Simulation summary

Q: What does r²SCAN with HSE06 band edges give for interstitial Ta in ferroelectric LiNbO3 in R3c (remark: a lower state may be missing; an unsure finite-size correction; a charge may not be stable; the guest may have taken a host atom's site)?
A: The E_ZPL (hole capture, initial charge +4) is 4.02 eV, the lattice reorganization energy λ (h⁺ capture, initial q = +4) is 0.72 eV, the mean phonon energy ħω for hole capture at q = +4 is 79 meV, the S (Huang–Rhys, lower bound) for h⁺ capture at q = +4 is 9.2, the classical nonradiative hole-trapping barrier (defect charge +4 before capture) is 3.74 eV and the full width at half maximum of the emission band at 300 K for hole capture at charge +4 is 0.59 eV.

Task: estimate the HSE06 result for Pd on the Si site (Pd(Si)) in 3C-SiC in F-43m, no. 216.
Answer: ZPL position for electron capture by a center of charge +1 1.21 eV, lattice relaxation energy for electron capture by the +1 charge state 0.29 eV, mean energy of the phonons coupled to electron capture by a center of charge +1 87 meV, lower-bound estimate of the Huang–Rhys parameter S for electron trapping in charge state +1 3.3, classical electron capture barrier ΔEb (initial charge +1) 0.74 eV and PL peak position for radiative electron capture by the +1 charge state 0.92 eV